DFT results

NH3* dissociation to NH2* and H* on the Ru(0001) surface at a Cp precoverage of 1.9 nm⁻², 1.59 nm² cell by RPBE//rev-vdW-DF2 (remark: not checked against measurements) => reaction energy E_rxn, non-interacting separate adsorbates -0.19 eV
Mo(C6H6)(CO)(a) → Mo(C6H6)(a) + CO(a) on the molybdenum (110) surface by optB88-vdW//rev-vdW-DF2 (remark: this method puts whole depositions too far uphill; close to its periodic image, so may depend on the cell's size) => reaction energy E_rxn, non-interacting separate adsorbates 0.57 eV
amorphous SiO2 with 4.1 OH per nm², reaction O-H* + MoCl5 → O-MoCl4* + HCl at a full inhibitor layer of butylphosphonic acid (bound by BuPO3H2 + OH* → PC4H10O3* + H2O; 3.4 per nm²), 1.45 nm² cell by optB88-vdW//r2SCAN+rVV10 (remark: not checked against measurements; one patch of a glass that a learned potential made; the slab has a lower form) => overall reaction energy, separated reactants to separated products 0.51 eV
clean Ir(111) surface, reaction Ru(tmm)(CO)3 → C7H5O3Ru* + H* (by C-H scission; Ru(tmm)(CO)3 = tricarbonyl(trimethylenemethane)ruthenium), 1.02 nm² cell by r2SCAN+rVV10 (remark: not checked against measurements) => energy of the adsorbed products relative to the separated reactants -3.47 eV
cleavage of chlorine from surface-bound AlH(CH3)Cl, with AlH(CH3) and Cl both staying adsorbed, on θ-CuAl2(001) terminated by aluminum by optB88-vdW//rev-vdW-DF2 (remark: this method puts whole depositions too far uphill) => reaction energy E_rxn, non-interacting separate adsorbates 0.06 eV
the reaction Rh(CH2CHCCH2)(Cp)* → Rh(Cp)* + CH2CHCCH2* on Rh(111) by rev-vdW-DF2 (remark: this method puts whole depositions too far uphill) => reaction energy E_rxn, non-interacting separate adsorbates 0.05 eV
the reaction CH3CH(CH3)OH* → CH3C(CH3)OH* + H* on W(110) by optB88-vdW//rev-vdW-DF2 (remark: not checked against measurements) => reaction energy E_rxn, non-interacting separate adsorbates -0.24 eV
the reaction CCHCHCHC* → CCHCHCC* + H* on Cu(111) by rev-vdW-DF2 (remark: not checked against measurements) => reaction energy E_rxn, non-interacting separate adsorbates 0.65 eV